DFT results

Formula & Symmetry & lab value & Functional & Energy of formation [eV/atom] \\
\hline
Cs2CuHSe2 & C2/m & - & r2SCAN+rVV10 & -0.84 \\
tetragonal BaCrBeP2 & I-4m2 & - & r2SCAN & -0.78 \\
defect chalcopyrite zinc indium selenide & - & - & r2SCAN+rVV10 & -0.74 \\
hexagonal KSiBO4 & P-6 & - & r2SCAN & -2.70 \\
hexagonal RbAs4O6Br & P6/mmm & - & vdW-DF3-opt2 & -1.42 \\
tetragonal lutetium oxide bromide (LuOBr) & P4/nmm & - & r2SCAN+rVV10 & -3.18 \\
monoclinic BaMg2Al2N4 & Cm & - & r2SCAN & -1.20 \\
tetragonal beryllium orthosilicate (Be2SiO4) & I-42d & Be2SiO4 (phenacite, R-3): formation enthalpy -512.5 kcal/mol (298 K) & r2SCAN & -2.94 \\
hexagonal RbTa2PSe2 & P6_3/mmc & - & r2SCAN+rVV10 & -1.02 \\
cubic PdGa4 & Im-3m & - & r2SCAN & -0.06 \\
rhombohedral Ba3SrO4 & R-3m & - & r2SCAN & -2.80 \\
rhombohedral EuSiF & R-3m & - & r2SCAN & -2.26 \\